Computed values

formula	symmetry	case	functional	remark	E<sub>form</sub> [eV]
Ga<sub>9</sub>NAs<sub>8</sub>	P31m	V<sub>As</sub><sup>0</sup> (site 3 of 3), 36-atom simulation cell, with respect to the elemental phases	PBEsol	-	2.54
AlInScY	P4mm	Sc<sub>Y</sub><sup>0</sup>, 32-atom simulation cell, with respect to the elemental phases	HSE06	doubtful: it includes the strain energy of another functional's geometry	0.24
Cd3Zn4O7	Cm	neutral O vacancy (site 4 of 7), 28-atom cell, from the pure elements	HSE06	-	2.93
ZnNiCoTi	F-43m	V<sub>Zn</sub><sup>0</sup>, 32-atom simulation cell, with respect to the elemental phases	r2SCAN	-	2.48
SnInAuZr	Pmmm	Zr<sub>Sn</sub><sup>0</sup>, 32-atom simulation cell, with respect to the elemental phases	HSE06	doubtful: it includes the strain energy of another functional's geometry	-0.33
AlPd<sub>4</sub>Mg<sub>3</sub>	I4/mmm	Pd<sub>Mg</sub><sup>0</sup> (14-fold site), 32-atom simulation cell, with respect to the elemental phases	optB86b-vdW	doubtful: it includes the strain energy of another functional's geometry	0.74
Ga<sub>6</sub>RhSr	P4/mmm	V<sub>Rh</sub><sup>0</sup>, 32-atom simulation cell, with respect to the elemental phases	PET-MAD-S 1.6 (machine-learned potential)	-	2.33
Al<sub>5</sub>GaN<sub>6</sub>	Amm2	V<sub>N</sub><sup>0</sup> (site 2 of 6), 48-atom simulation cell, with respect to the elemental phases	r2SCAN	-	5.86
TeSe2	C2	neutral Se vacancy, 24-atom cell, Te-rich	HSE06+D3(BJ)	doubtful: it includes the strain energy of another functional's geometry	1.56
Ta<sub>5</sub>BGe<sub>3</sub>	P6<sub>3</sub>/mcm	V<sub>Ge</sub><sup>0</sup>, 36-atom simulation cell, with respect to the elemental phases	r2SCAN+rVV10+SOC	doubtful: it includes the strain energy of another functional's geometry	2.44
Sn<sub>6</sub>InCu<sub>3</sub>Au<sub>2</sub>	R-3	Au<sub>Cu</sub><sup>0</sup> (next to 1 Au, 1 In and 6 Sn), 24-atom simulation cell, with respect to the elemental phases	rev-vdW-DF2	doubtful: it includes the strain energy of another functional's geometry	-0.03
CuI<sub>2</sub>O<sub>6</sub>	P2<sub>1</sub>/m	V<sub>Cu</sub><sup>0</sup>, 36-atom simulation cell, with respect to the elemental phases	HSE06+D3(BJ)	doubtful: it includes the strain energy of another functional's geometry	5.30
RhMg<sub>2</sub>	Cmcm	V<sub>Mg</sub><sup>0</sup> (12-fold site), 36-site supercell, μ_Mg at the Mg-rich limit	SevenNet-l3i5 (machine-learned potential)	-	0.50
RuNb<sub>4</sub>	P-1	H<sub>i</sub><sup>0</sup>, 35-site supercell, μ_Ru at the Ru-rich limit	HSE06	doubtful: it includes the strain energy of another functional's geometry	-0.28
Ga<sub>3</sub>PSb<sub>2</sub>	P3m1	V<sub>Sb</sub><sup>0</sup> (site 2 of 2), 24-atom simulation cell, with respect to the elemental phases	PBEsol	-	2.26
ordered Hf<sub>0.25</sub>Zr<sub>0.75</sub>O<sub>2</sub>	C222	V<sub>Zr</sub><sup>0</sup> (site 1 of 2), 36-atom simulation cell, with respect to the elemental phases	r2SCAN	-	18.51
Cd<sub>7</sub>S<sub>4</sub>Se<sub>2</sub>Te	R3m	S<sub>Se</sub><sup>0</sup> (site 2 of 2), 42-atom simulation cell, with respect to the elemental phases	r2SCAN+rVV10	doubtful: it includes the strain energy of another functional's geometry	-0.19
ordered Mg<sub>0.875</sub>Zn<sub>0.125</sub>	P-6m2	Mg<sub>Zn</sub><sup>0</sup>, 48-site supercell, μ_Zn at the Zn-rich limit	rVV10	doubtful: it includes the strain energy of another functional's geometry	0.16
Al<sub>2</sub>Ir<sub>2</sub>Mn<sub>2</sub>VTa	P-4m2	Mn<sub>V</sub><sup>0</sup>, 32-atom simulation cell, with respect to the elemental phases	r2SCAN	doubtful	0.62
Ba<sub>4</sub>N<sub>2</sub>HBr	R-3m	V<sub>H</sub><sup>0</sup>, 32-atom simulation cell, with respect to the elemental phases	PET-OMat-S (machine-learned potential)	-	0.85
AlIn<sub>6</sub>Sb<sub>7</sub>	I-4m2	V<sub>In</sub><sup>0</sup> (site 3 of 3), 28-atom simulation cell, with respect to the elemental phases	PET-OMat-S (machine-learned potential)	-	2.36
Zn<sub>2</sub>Ir<sub>4</sub>TiHf	P4/mmm	Ti<sub>Ir</sub><sup>0</sup>, 32-atom simulation cell, with respect to the elemental phases	PBEsol	-	1.42
TiTa<sub>3</sub>C<sub>3</sub>Si	Cm	V<sub>C</sub><sup>0</sup> (next to 4 Ta and 1 Ti), 24-atom simulation cell, with respect to the elemental phases	HSE06	doubtful: it includes the strain energy of another functional's geometry	1.76
Au<sub>5</sub>Y	F-43m	V<sub>Y</sub><sup>0</sup>, 24-site supercell, μ_Y at the Y-rich limit	r2SCAN	-	3.51